Simulation summary

r2SCAN+rVV10 with HSE06 band edges gives the CaSnO$_{3}$(100) (Pnma)/CuGaSe$_{2}$(110) (I-42d) interface a hole barrier from CaSnO$_{3}$ into CuGaSe$_{2}$ of -3.18 eV and an electron barrier from CuGaSe$_{2}$ into CaSnO$_{3}$ of -0.340 eV.
r2SCAN+rVV10 predicts that ZrMo$_{2}$(111) (Fd-3m)/MgSb$_{2}$O$_{6}$(101) (P4$_{2}$/mnm) (remark: this method failed a lab check: work of separation) has a work of interfacial separation of 4.75 J/m^2.
r2SCAN+rVV10 with HSE06 band edges gives the KMgF$_{3}$(100) (Pm-3m)/LaCuOS(102) (P4/nmm) interface, coincidence cell 2 a hole barrier from KMgF$_{3}$ into LaCuOS of -4.79 eV and an electron barrier from LaCuOS into KMgF$_{3}$ of 2.15 eV.
r2SCAN+rVV10 with HSE06 band edges predicts that the LaYO$_{3}$(100) (Pnma)/Ca$_{3}$BiN(110) (Pm-3m) interface has a hole barrier from LaYO$_{3}$ into Ca$_{3}$BiN of -4.28 eV and an electron barrier from Ca$_{3}$BiN into LaYO$_{3}$ of 1.37 eV.
r2SCAN+rVV10 predicts that Pt(111) (Fm-3m)/ZrO$_{2}$(101) (P4$_{2}$/nmc) (remark: this method failed a lab check: work of separation) has a work of interfacial separation of 1.37 J/m^2.
r2SCAN+rVV10 gives the PtSeS/MoSTe vdW heterojunction (remark: unreliable, as it has next to no gap) an interlayer binding energy of 16.6 meV Å⁻², an interlayer separation of 3.61 Å and an interface dipole Δ of 0.431 eV.
r2SCAN predicts that Bi$_{2}$Mg$_{4}$O$_{9}$ (#165) has a bulk modulus B of 141 GPa.
r2SCAN+rVV10 predicts that SnS$_{2}$(0001) (P-3m1)/CrSBr(001) (Pmmn) has a work of interfacial separation of 0.186 J/m^2, a minimum distance across the interface d$_{min}$ of 3.52 Å and an interface dipole Δ of 0.0175 eV.
HSE06+SOC predicts that the GaAs$_{0.6875}$P$_{0.3125}$/Zn$_{0.4375}$Cd$_{0.5625}$S heterojunction (substrate: Ge(110)) (remark: this method failed a lab check: barrier for electrons) has an electron barrier from GaAs$_{0.6875}$P$_{0.3125}$ into Zn$_{0.4375}$Cd$_{0.5625}$S of -0.413 eV.
r2SCAN+rVV10 gives In(101) (I4/mmm)/CuScS$_{2}$(11-20) (P3m1) a minimum distance across the interface d$_{min}$ of 2.64 Å and an interface dipole Δ of -0.335 eV.
r2SCAN+rVV10 predicts that PdCoO$_{2}$(0001) (R-3m)/LiTl(111) (Pm-3m), coincidence cell 2 has a work of interfacial separation of 4.29 J/m^2, a minimum distance across the interface d$_{min}$ of 1.91 Å and a CPD of 4.66 eV.
r2SCAN+rVV10 gives F-43m InAs(110) on Fd-3m La2Zr2O7(110) a work of interfacial separation of 0.531 J/m^2, a minimum distance across the interface d$_{min}$ of 2.12 Å and an interface dipole Δ of 1.18 eV.
r2SCAN+rVV10 with HSE06 band edges gives the TiO$_{2}$(100) (P4$_{2}$/mnm)/PbCl$_{2}$(100) (Pnma) interface, coincidence cell 2 a hole barrier from TiO$_{2}$ into PbCl$_{2}$ of -0.279 eV and an electron barrier from PbCl$_{2}$ into TiO$_{2}$ of -1.16 eV.
r2SCAN gives the (001) surface plane of tetragonal Ni$_{3}$P (no spin) an E$_{surf}$ of 1.9 J/m^2.
r2SCAN+rVV10 predicts that Y$_{2}$HTe (#186) (remark: the magnetic order is undecided) has a maximum on-site magnetic moment of 0.08 μB, a spontaneous magnetization of 0.08 T and a magnitude of the spin polarisation P at the Fermi energy of 65 %.
r2SCAN+rVV10 gives Au(100) (Fm-3m)/MgO(100) (Fm-3m) (remark: this method failed a lab check: work of separation) a work of interfacial separation of 0.984 J/m^2.